DFT results

r2SCAN+rVV10 shifted to the HSE06 gap run on Zn5Te4Se (space group P3m1) finished: computed energy difference ΔE (absorption onset minus band gap) = 0.42 eV, lowest photon energy with direct absorption coefficient α_dir ≥ 10 μm⁻¹ = 3.55 eV, α_direct at λ = 589 nm = 1.3 per μm, ideal solar conversion efficiency of a 0.5 micron thick PV cell without phonon-assisted absorption = 18.6 %
r2SCAN run on EuAgScS3 (space group C2/m), 151Eu Mössbauer spectrum finished: isomer shift (IS) at the Eu site relative to EuF3 = -11.4 mm/s, eQV_zz(Eu) = -8.13 mm/s, Eu-site V_zz = -6.47 ×10²¹ V/m², EFG asymmetry (Eu) = 0.81
r2SCAN+U+rVV10 run on InVSbF6 (space group P3) finished: bulk elastic modulus = 22 GPa
r2SCAN run on Ba2BiGa11O20 (space group Cm) finished: energy above the hull (EAH) = 7 meV per atom, cohesive energy = 4.96 eV/atom, ρ = 5.82 g/cm^3, formation energy with SOC = -2.174 eV/atom
r2SCAN run on LaPdGa2 (space group Cmmm) finished: elastic constant C11 = 160 GPa, elastic constant C12 = 59.6 GPa, elastic constant C13 = 51.7 GPa, elastic constant C22 = 186 GPa, elastic constant C23 = 55.3 GPa, elastic constant C33 = 141 GPa
r2SCAN run on ScOs3B4 (space group Cmcm) finished: real part of the dielectric constant at a wavelength of 633 nm = 21, imaginary part of the dielectric function at 633 nm = 14
r2SCAN run on Nb2FePt (space group P4/mmm) finished: nearest-neighbour Nb–Fe distance = 2.64 angstrom, nearest-neighbour Nb–Pt distance = 2.88 angstrom
r2SCAN+rVV10 run on SrB2O(OH)6·2H2O (space group P-1) finished: in-plane m_e* = 0.55 m0, m_e* (DOS) = 0.55 m0, N_c at 300 K = 1e+19 cm^-3, energy difference between the first and second conduction bands = 2.07 eV, m_h = 18 m0, intralayer hole effective mass = 15 m0
HSE06 run on Ag5SbS4Br2 (space group Amm2) finished: computed E_g = 1.66 eV
r2SCAN+rVV10 run on RhZrTe2 (space group P2_1/c) finished: Rh-site V_zz = 7.81 ×10²¹ V/m², EFG asymmetry (Rh) = 0.16, Zr-site V_zz = 9.88 ×10²¹ V/m², EFG asymmetry (Zr) = 0.50, magnitude of C_Q(Zr) = 42.1 MHz, highest ν_NQR(Zr) = 12.1 MHz
r2SCAN run on SrAl2SiO3N2 (space group P2_12_12_1) finished: elastic constant C11 = 219 GPa, elastic constant C12 = 86.8 GPa, elastic constant C13 = 65.2 GPa, elastic constant C22 = 257 GPa, elastic constant C23 = 95.0 GPa, elastic constant C33 = 183 GPa
r2SCAN run on Sn4OF6 (space group P2_12_12_1) finished: average Bader volume of Sn = 26.9 Å³, average Bader volume of O = 14.1 Å³, average Bader volume of F = 15.5 Å³
r2SCAN+rVV10 run on C3H2K2O5 (space group P2_1/c) finished: effective mass of electrons = 4.60 m0
r2SCAN run on TaNbGe2As2 (space group P4mm) finished: mean atomic volume = 17.0 Å³ per atom
r2SCAN run on ordered Hf0.75Ti0.25C (space group Pm-3m) finished: mean Bader effective charge Q_B of Hf = 2.06 e, mean Bader effective charge Q_B of Ti = 1.79 e, mean Bader effective charge Q_B of C = -1.99 e
r2SCAN+rVV10 run on Tl2BaThSe4 (space group P2/m) finished: 5f orbital population per Th atom (occupied states) = 0.6, occupied Th 5f band center relative to the valence band maximum = -1.66 eV, 4p orbital population per Se atom (occupied states) = 4.7, occupied Se 4p band center relative to the valence band maximum = -2.15 eV